Formula  Symmetry  System  Theory  Total magnetic moment per atom [μB/atom]  experiment
CoNiO4  -  sheet  GGA-PBE  0.2  -
Ce3Sn  Pm-3m  -  GGA-PBE  0.7  -
V2Sb2Fe2O9  P21/c  -  r2SCAN meta-GGA  0.0  -
Ba<sub>5</sub>Cr<sub>5</sub>O<sub>14</sub>  C2/m, monoclinic  -  r2SCAN meta-GGA  0.0  -
fcc Ni  -  -  SCAN  0.7  saturation moment per atom = 0.616 μB (near 0 K)
FeO  I-4m2, tetragonal  -  revPBE  0.0  -
dhcp Co  -  -  GGA-PBE  1.6  Co (fcc, Fm-3m): saturation moment per atom = 1.753 μB (0 K)
Na<sub>3</sub>PtMnO<sub>4</sub>  Cmcm, orthorhombic  -  r2SCAN meta-GGA  0.0  -